{"compound": "(2×1)-reconstructed Si(100) surface with each dimer atom capped by one Cl", "system": "surface Si atom (bonded to Cl and 3 Si, and to C of the adsorbate; 1.8 Å below the adsorbate-free surface's top heavy atom) beside intact adsorbed CH2, θ = 0.85 nm⁻²", "method": "r2SCAN ΔSCF on r2SCAN+rVV10 geometries", "remark": "at best metastable, as a reacted form is lower", "core-level Si 2p3/2 binding energy (from the vacuum level of the adsorbate-free surface, calibrated to one measured line) [eV]": 105.62, "core-level Si 2p3/2 binding-energy shift (relative to the substrate's own line) [eV]": 0.70, "initial-state part of the Si 2p3/2 shift (relative to the substrate's own line) [eV]": 0.44, "final-state (screening) part of the Si 2p3/2 shift (relative to the substrate's own line) [eV]": 0.26}
{"compound": "rutile tin(IV) oxide", "space_group": "No. 136", "system": "N–In complex (N_O–In_Sn), charge +3, C1 symmetry, local vibrational mode: the highest of 2 found about its light atoms", "method": "PBEsol at r2SCAN's lattice", "remark": "its lab check passed, but had no case like this", "harmonic wavenumber [cm-1]": 1053}
{"compound": "cleavage of the Ga–N bond by aqueous HF2⁻ in the GaCl2(H2O)-NHGa(OH)2(H2O) cluster model of GaN", "system": "1 M etchant, 3 extra explicit solvent waters, competing path to the lowest found, bond from metal to incoming group forms first", "method": "PBE0-D3(BJ)/SMD//B3LYP-D4", "remark": "this method missed its lab check; the metal has fewer neighbors than in many solids, so may react far more easily than its film; the metal may hold too few waters; ωB97M-V's barriers on metals are below measured ones; forms with a further bridge, which can be much lower, were left out", "Gibbs energy barrier at 25 °C (largest rise from the reactants or any minimum reached first) [kJ/mol]": 57.0}
{"compound": "bare Co(0001)", "system": "ordered monolayer of the carboxylic acid C12H25NO2 (R-COOH → RCOO* + ½ H2, R = 11-aminoundecyl), 3.81 molecules per nm², 1 per cell", "method": "r2SCAN+rVV10 on rev-vdW-DF2 geometries", "remark": "not checked against measurements", "reaction energy per molecule (from the uncoated surface and the gas, negative if favourable) [eV]": -2.05, "work function of the uncoated surface [eV]": 5.12}